{"compound": "BiGd2O2", "space_group": "I4/mmm", "system": "neutral O vacancy defect, O-rich regime", "method": "DFT-r2SCAN", "ΔE_f [eV]": 6.22}
{"compound": "Zn3Ni8MnN3", "space_group": "Pmmm", "system": "neutral N vacancy defect, N-rich regime", "method": "DFT-r2SCAN", "ΔE_f [eV]": 0.41}
{"compound": "PdBa2I2", "space_group": "P-3m1", "system": "neutral I vacancy defect, I-rich regime", "method": "r2SCAN+rVV10", "ΔE_f [eV]": 2.92}
{"compound": "HfMg2Li2O5", "space_group": "C2/m", "system": "neutral O vacancy defect, O-rich regime", "method": "DFT-r2SCAN", "ΔE_f [eV]": 7.22}
{"compound": "Ti15Mo5N19", "space_group": "P4/m", "system": "neutral N vacancy, N-rich", "method": "DFT-r2SCAN", "ΔE_f [eV]": 0.86}
{"compound": "Li2Mo3Te4", "space_group": "P-1", "system": "neutral Te vacancy, Te-rich", "method": "DFT-r2SCAN", "ΔE_f [eV]": 2.47}
{"compound": "BiLiNa2O4", "space_group": "P2/c", "system": "neutral O vacancy defect, O-rich regime", "method": "r2SCAN+rVV10", "ΔE_f [eV]": 1.89}
{"compound": "Co5Mn2Si12", "space_group": "P4/mmm", "system": "neutral Mn vacancy defect, Mn-rich regime", "method": "DFT-r2SCAN", "ΔE_f [eV]": 0.38}
{"compound": "Y3GeTe2", "space_group": "Immm", "system": "neutral Te vacancy defect, Te-rich regime", "method": "r2SCAN+rVV10", "ΔE_f [eV]": 4.24}
{"compound": "Ti6NiPd", "space_group": "P4mm", "system": "neutral Ni vacancy, Ni-rich", "method": "DFT-r2SCAN", "ΔE_f [eV]": 1.56}
{"compound": "Zr24GeO47", "space_group": "P1", "system": "neutral O vacancy, O-rich", "method": "DFT-r2SCAN", "ΔE_f [eV]": 4.20}
{"compound": "Zr4Li7N7", "space_group": "P3m1", "system": "neutral N vacancy defect, N-rich regime", "method": "DFT-r2SCAN", "ΔE_f [eV]": 3.68}
{"compound": "GaIr4Fe2Li", "space_group": "Pmm2", "system": "neutral Fe vacancy defect, Fe-rich regime", "method": "DFT-r2SCAN", "ΔE_f [eV]": 1.48}
{"compound": "LaYCo", "space_group": "Immm", "system": "neutral Y vacancy, Y-rich", "method": "DFT-r2SCAN", "ΔE_f [eV]": 2.39}
{"compound": "BeCN2", "space_group": "Pnma", "system": "neutral Be vacancy defect, Be-rich regime", "method": "DFT-r2SCAN", "ΔE_f [eV]": 6.95}
{"compound": "SnCdS2", "space_group": "Pnma", "system": "neutral Cd vacancy defect, Cd-rich regime", "method": "DFT-r2SCAN", "ΔE_f [eV]": 2.98}